Relaxed structures from a DFT study of the aqueous cleavage of the Mo-O bond of MoO2(OH)-OMoO2OH (a cluster model of MoO3) by HO2⁻ (keeping its O-O bond); 3 further explicit waters

They can include metastable forms and fragments. Learned potentials proposed many of the starting structures.

The reactants' complex (9 H, 2 Mo and 12 O atoms, charge -1, singlet), relaxed in B3LYP-D4 in a continuum of water:
23
pbc="F F F"
O -1.143 -0.432 -2.735
Mo -0.055 -1.414 -1.806
O 1.406 -0.489 -1.483
O 0.351 -2.827 -2.709
O -0.868 -1.928 -0.178
Mo -1.852 -1.326 1.321
O -2.726 -2.643 2.015
O -2.974 -0.091 0.837
O -0.75 -0.672 2.52
O 0.351 2.363 -0.093
O 1.227 2.186 -1.22
O -1.98 1.683 -1.065
O 2.869 -0.633 0.78
O 1.167 0.91 1.878
H 2.854 -1.525 1.163
H -0.567 2.12 -0.456
H 1.306 1.195 -1.302
H 1.886 0.276 1.486
H -2.396 1.131 -0.364
H -1.742 1.03 -1.758
H 2.419 -0.714 -0.098
H 0.829 1.485 1.103
H 0.389 0.315 2.166

An intermediate (9 H, 2 Mo and 12 O atoms, charge -1, singlet), relaxed in B3LYP-D4 in a continuum of water:
23
pbc="F F F"
O -2.482 -0.715 1.816
Mo -0.981 -0.747 2.705
O -0.453 0.892 2.987
O -1.238 -1.532 4.226
O 0.323 -1.699 1.721
Mo 1.189 -1.897 0.04
O 2.076 -3.351 0.187
O -0.113 -2.095 -1.073
O 1.015 0.818 -2.825
O 2.372 -0.705 -0.967
O 2.148 -0.187 0.387
O -0.852 1.752 -1.305
O 0.614 2.059 0.738
O -2.259 -0.33 -0.894
H 0.164 1.765 1.566
H 1.555 0.295 -2.183
H 1.611 1.501 -3.169
H -0.143 1.426 -1.966
H -1.467 0.936 -1.124
H -0.318 1.923 -0.429
H 1.237 1.316 0.551
H -1.572 -1.012 -1.065
H -2.427 -0.414 0.076

An intermediate (9 H, 2 Mo and 12 O atoms, charge -1, singlet), relaxed in B3LYP-D4 in a continuum of water:
23
pbc="F F F"
O -2.118 1.707 0.835
Mo -1.063 0.435 1.839
O -0.778 1.433 3.195
O -2.271 -0.665 2.35
O 0.463 -0.753 1.967
Mo 1.583 -1.872 0.949
O 2.317 -0.728 -0.137
O 2.725 -2.491 2.067
O 0.582 1.563 0.632
O 1.161 -3.335 -0.257
O -0.024 -2.971 0.531
O 0.563 -0.063 -2.222
O -0.094 2.563 -1.793
O -1.318 -0.634 -0.285
H -1.052 2.68 -1.887
H 0.277 2.008 -0.203
H 1.329 0.996 0.362
H 1.306 -0.313 -1.627
H -2.479 1.366 0.001
H 0.613 -0.66 -2.984
H 0.092 1.669 -2.16
H -1.104 -1.584 -0.162
H -0.709 -0.351 -1.01

An intermediate (9 H, 2 Mo and 12 O atoms, charge -1, singlet), relaxed in B3LYP-D4 in a continuum of water:
23
pbc="F F F"
O 2.84 1.083 1.921
Mo 1.462 0.187 1.391
O 1.957 -1.038 0.24
O 0.705 -0.575 2.757
O 0.214 1.364 0.569
Mo -0.827 1.386 -1.036
O 0.575 1.764 -2.193
O -1.499 -0.062 -1.671
O -1.873 2.712 -1.262
O -2.365 0.802 0.693
O -2.2 1.577 1.888
O 2.274 -0.216 -2.383
O -1.737 -1.538 1.595
O -0.349 -2.45 -0.617
H -0.737 -1.727 -1.149
H -2.163 -0.153 1.014
H -1.226 1.71 1.904
H 1.264 1.031 -2.338
H 3.194 0.051 -2.538
H 2.253 -0.547 -1.453
H -0.986 -1.296 2.177
H 0.517 -2.082 -0.337
H -1.293 -1.982 0.829

An intermediate (9 H, 2 Mo and 12 O atoms, charge -1, singlet), relaxed in B3LYP-D4 in a continuum of water:
23
pbc="F F F"
O 1.914 0.267 1.809
Mo 1.011 1.67 1.291
O 0.805 2.74 2.637
O 1.886 2.501 0.03
O -0.682 1.13 0.674
Mo -1.728 0.419 -0.795
O -1.337 1.513 -2.041
O -2.307 -1.177 -1.709
O -3.283 0.873 -0.259
O -1.799 -1.309 1.034
O -1.91 -0.695 2.328
O 2.243 0.851 -2.12
O 0.742 -2.066 1.039
O 0.236 -0.704 -1.267
H 0.566 -1.284 -0.545
H -0.893 -1.737 1.075
H -1.489 0.178 2.161
H 1.978 1.3 -2.938
H 0.997 -0.134 -1.57
H 2.195 1.543 -1.417
H 1.261 -1.333 1.45
H 1.172 -2.9 1.279
H -1.578 -1.649 -2.144

The products' complex (9 H, 2 Mo and 12 O atoms, charge -1, singlet), relaxed in B3LYP-D4 in a continuum of water:
23
pbc="F F F"
O -1.001 -1.323 -1.591
Mo 0.466 -0.622 -2.233
O 0.31 -0.504 -3.951
O 1.836 -1.626 -1.838
O 0.785 1.09 -1.476
Mo -0.718 0.812 1.786
O -0.765 0.973 3.477
O -1.594 2.169 1.181
O 1.021 1.213 1.206
O -2.206 -0.293 1.058
O -2.085 -1.69 0.772
O -1.172 2.856 -1.485
O 0.129 -1.229 1.938
O 2.428 -1.821 0.819
H -1.719 -1.662 -0.164
H 1.098 1.194 0.209
H 1.009 -1.447 1.497
H -0.885 3.779 -1.551
H -1.423 2.728 -0.543
H -0.544 -1.856 1.587
H 2.264 -1.806 -0.156
H 0.07 1.796 -1.562
H 2.693 -2.731 1.02

The products' complex (9 H, 2 Mo and 12 O atoms, charge -1, singlet), relaxed in B3LYP-D4 in a continuum of water:
23
pbc="F F F"
O 1.037 -0.131 -1.108
Mo 1.202 1.351 -0.166
O 0.216 1.201 1.267
O 0.652 2.687 -1.105
O 2.996 1.602 0.325
Mo -2.6 -1.913 0.104
O -2.608 -3.044 -1.175
O -4.241 -1.536 0.395
O -2.321 -3.031 1.655
O -2.076 -0.359 -1
O -1.371 -0.602 -2.221
O 4.292 3.789 -0.476
O -1.99 -0.26 1.612
O -0.23 -2.141 0.191
H 0.064 -2.974 -0.209
H 3.773 4.583 -0.268
H -0.437 -0.391 -1.956
H -1.957 -0.57 2.531
H 4.391 3.81 -1.442
H -1.412 -3.325 1.83
H -1.155 0.264 1.465
H 0.293 -1.432 -0.264
H 3.482 2.423 0.014

The reactants' complex (9 H, 2 Mo and 12 O atoms, charge -1, singlet), relaxed in B3LYP-D4 in a continuum of water:
23
pbc="F F F"
O 2.721 1.659 1.54
Mo 1.55 0.454 1.158
O 2.12 -0.503 -0.189
O 1.308 -0.568 2.535
O -0.123 1.285 0.66
Mo -1.002 1.587 -0.964
O 0.192 2.279 -2.183
O -1.629 0.107 -1.556
O -2.285 2.686 -0.758
O -2.731 -0.273 1.767
O -2.065 0.672 2.629
O 2.101 0.636 -2.718
O -0.91 -2.246 1.766
O -0.064 -2.206 -0.884
H -0.648 -1.497 -1.219
H -2.098 -1.051 1.769
H -1.379 1.05 2.036
H 0.942 1.642 -2.49
H 2.174 0.183 -1.844
H 1.841 -0.058 -3.344
H -0.154 -1.787 2.183
H 0.78 -1.74 -0.711
H -0.64 -2.313 0.817

The reactants' complex (9 H, 2 Mo and 12 O atoms, charge -1, singlet), relaxed in B3LYP-D4 in a continuum of water:
23
pbc="F F F"
O 2.89 -2.793 -0.575
Mo 1.739 -1.79 0.242
O 0.623 -2.805 1.134
O 2.583 -0.737 1.354
O 0.803 -0.767 -1.004
Mo -0.654 0.274 -1.714
O -0.245 0.305 -3.367
O -1.888 -0.917 -1.574
O -1.699 1.899 -1.743
O -2.595 -2.306 0.679
O -1.729 -1.693 1.653
O 1.39 1.693 1.378
O 1.019 1.873 -1.289
O -1.025 0.718 0.564
H -1.268 -0.112 1.042
H -0.235 1.089 1.023
H -0.862 -2.176 1.526
H 1.694 2.35 2.021
H 1.925 0.873 1.515
H -2.054 2.145 -0.873
H 0.709 2.765 -1.513
H -2.389 -1.804 -0.15
H 1.267 1.915 -0.329
